First-principles data

Q: What does DFT-PBEsol give for the point defect In_Sn (site 2 of 5) in Sn5Ge7 (Cm, #8) (site fraction 1/10)?
A: The density of states within about 0.4 eV of the Fermi level is 0.156 states/eV per atom.

Task: estimate the HISS result for Au6SrBa2(10-10) surface (P6/mmm, #191) (7.1-Å-thick slab).
Answer: work function 3.07 eV

Task: estimate the MEAM (force field) result for Al2Fe3(010) surface (Fdd2, #43) (6.1-Å-thick slab) (remark: doubtful: the cells may differ in a second way, such as a distortion that only some of them made, so their differences needn't come from the stated change).
Answer: surface energy 1.84 J/m²

Q: What does DD-r²SCANH give for H substituting for O in Ca4AsBiO (I4mm) (1 in 5)?
A: The theoretical widest gap near the Fermi level is 1.274 eV, the theoretical gap between filled and empty levels is 0.695 eV, the net spin moment of the cell is 1 μB and the largest spin moment on one atom is 0.060 μB.

Task: estimate the DFT-PBEsol result for the (11-20) surface of V2NAs (P63/mmc) (6.1 Å film).
Answer: density of states within about 0.2 eV of the Fermi level 1.027 states/eV per atom

Q: What does DFT-r2SCAN give for Mn substituting for Cu (next to 6 Cu and 6 Ir) in Ir3PtCu4 (C2/m) (1 in 16) (remark: doubtful)?
A: The net spin moment of the cell is 1.183 μB.

Task: estimate the DFT-HSE06 result for OsRuTe4(110) surface (P2/m, #10) (12.8-Å-thick slab).
Answer: theoretical band gap 1.11 eV

Q: What does DFT-HSE06 give for the (10-10) surface of GdPdSb (P63mc) (3.9 Å film)?
A: The work function is 4.60 eV.

Task: estimate the HISS result for ordered Hg0.25Zn0.75S(11-20) surface (P3m1, #156) (7.7-Å-thick slab).
Answer: electron affinity 3.69 eV

Q: What does optB88-vdW give for the point defect V_In^0 in In2Cu9Sc (C2/m, #12) (periodic cell with 36 atoms)?
A: The density of states within about 0.4 eV of the Fermi level is 0.458 states/eV per atom.

Task: estimate the DFT-r2SCAN result for the point defect Mo_Ti (site 2 of 4) in Al6CuTi7 (P2/m, #10) (site fraction 1/14).
Answer: density of states within about 0.4 eV of the Fermi level 0.815 states/eV per atom

Q: What does DFT-r2SCAN give for the point defect In_Zn (site 2 of 2) in Zn2HgMgTe4 (R3m, #160) (site fraction 1/8)?
A: The substitution energy is 1.03 eV.

Task: estimate the r²SCANh result for Au2Cu2Rb3KCl4Br8 (P-4m2, #115).
Answer: theoretical band gap 0.92 eV

Task: estimate the HSE03 result for the (010) surface of MgLu2TiO6 (P21/c) (5.5 Å film).
Answer: theoretical band gap 4.42 eV

Task: estimate the PET-MAD-S 1.6 (machine-learned potential) result for Pd2W (I4/mmm, #139).
Answer: shear modulus (Hill average) 75.53 GPa, Young's modulus (Hill average) 201.2 GPa, elastic constant C11 335.2 GPa, elastic constant C12 92.20 GPa, elastic constant C13 171.3 GPa and elastic constant C33 258.0 GPa

Q: What does DFT-PBEsol give for B substituting for Si in CuInSiSe4 (I-4) (1 in 5)?
A: The substitution energy is 1.54 eV.